Calculated properties

Task: estimate the r2SCAN result for IrPt3Rh4 (space group R-3m) (pressurized to 3 GPa).
Answer: lattice parameter a 5.441 Å, lattice parameter c 13.31 Å, ρ 17.36 g/cm3, mean NN distance 2.718 Å, shortest Rh nearest-neighbour distance 2.718 Å and longest Rh–neighbour distance in the first coordination sphere 2.721 Å

Q: What does r2SCAN+rVV10 give for HfSn4Se10 (space group P-3m1)?
A: The lattice parameter a is 3.810 Å, the lattice parameter c is 31.19 Å, the ρ is 6.112 g/cm3 and the mean NN distance is 2.703 Å.

Task: estimate the r2SCAN result for In3Se2 (space group C2/m).
Answer: lattice parameter a 7.089 Å, unit-cell parameter b 4.111 Å, lattice parameter c 9.565 Å, ρ 6.173 g/cm3, mean NN distance 2.880 Å and average distance between Se and its 6 nearest neighbours 2.972 Å

Task: estimate the r2SCAN result for Hf2NbGa (space group P4/mmm).
Answer: lattice parameter a 3.457 Å, lattice parameter c 6.393 Å, ρ 11.29 g/cm3 and mean NN distance 2.919 Å

Task: estimate the r2SCAN result for NaLi3S2 (space group P-4m2).
Answer: lattice parameter a 4.195 Å, lattice parameter c 5.928 Å, ρ 1.718 g/cm3 and mean NN distance 2.548 Å

Q: What does r2SCAN give for TaCo3Al2 (space group P4/mmm)?
A: The lattice parameter a is 2.786 Å, the lattice parameter c is 9.366 Å, the ρ is 9.407 g/cm3, the mean NN distance is 2.478 Å and the average distance between Ta and its 12 nearest neighbours is 2.705 Å.

Task: estimate the r2SCAN result for CsZn4BiAs2 (space group P4/mmm) (at 1 GPa).
Answer: lattice parameter a 4.235 Å, lattice parameter c 11.01 Å, ρ 6.334 g/cm3, mean NN distance 2.705 Å, shortest Cs nearest-neighbour distance 3.758 Å and longest Cs–neighbour distance in the first coordination sphere 4.235 Å

Task: estimate the r2SCAN result for ScGaAlN3 (space group P3m1) (-1.5% equibiaxial strain in (0001)).
Answer: lattice parameter a 2.981 Å, lattice parameter c 7.384 Å, ρ 5.367 g/cm3, mean NN distance 2.091 Å, shortest Al nearest-neighbour distance 2.060 Å and longest Al–neighbour distance in the first coordination sphere 2.061 Å

Q: What does r2SCAN give for Ta4Pd5Pt (space group Cmmm)?
A: The lattice parameter a is 4.000 Å, the unit-cell parameter b is 19.90 Å, the lattice parameter c is 3.989 Å, the ρ is 15.18 g/cm3 and the mean NN distance is 2.785 Å.

Task: estimate the HSE06 result for Cu2Al2SSe3 (space group C2).
Answer: lattice parameter a 12.19 Å, unit-cell parameter b 5.568 Å, lattice parameter c 5.555 Å, ρ 4.435 g/cm3, mean NN distance 2.333 Å and conventional unit cell angle β 116.7 °

Q: What does r2SCAN give for NbNi3 (space group Pm-3m)?
A: The lattice parameter a is 3.651 Å, the ρ is 9.179 g/cm3 and the mean NN distance is 2.582 Å.

Task: estimate the r2SCAN result for Cs5H3F2 (space group C2/m) (-2.4% equibiaxial strain in (001)).
Answer: lattice parameter a 14.18 Å, unit-cell parameter b 4.275 Å, lattice parameter c 10.95 Å, ρ 4.056 g/cm3, mean NN distance 3.035 Å and shortest Cs nearest-neighbour distance 2.996 Å